Calculations on a surface O atom (bonded to H and Si, and to Al of the adsorbate; 0.3 Å below the adsorbate-free surface's top heavy atom) beside intact adsorbed AlCl3 on dried amorphous SiO2, with strained, exposed Si and 1.4 free OH per nm² (coverage 0.69 per nm²) with r2SCAN+rVV10 (remark: one small patch, and a learned potential made the glass; the surface is metastable, as it has a lower form; at best metastable, as a reacted form is lower) yield an O–H bond length of 0.97 Å, an O–Si bond length of 1.69 Å and a r(O_surf–Al_ads) of 1.91 Å. With r2SCAN+rVV10, we obtain for a surface O atom (bonded to H and Al, and to Ge of the adsorbate; 0.1 Å below the adsorbate-free surface's top heavy atom) beside intact adsorbed GeCl4 on amorphous Al₂O₃ bearing 7.2 OH groups per square nanometer (at a coverage of 0.90/nm²) (remark: one small patch, and a learned potential made the glass; the surface is metastable, as it has a lower form; a bond of the surface opens) an O–H bond length of 0.97 Å, an O–Al bond length of 1.85 Å and a r(O_surf–Ge_ads) of 2.00 Å. Calculations on an O atom (bonded to H and C; donating an H bond to O) of intact adsorbed HCOOH on hydroxylated monoclinic HfO₂(1̄11) surface (2.3 terminal OH/nm², 2.3 bridging OH/nm²) (at a coverage of 0.76/nm²) with r2SCAN+rVV10 (remark: at best metastable, as a reacted form is lower) yield an O–H bond length of 1.02 Å, an O–C bond length of 1.29 Å, a r(H···O) as hydrogen-bond donor of 1.61 Å and a vertical distance above the highest heavy atom of the adsorbate-free surface of 1.2 Å.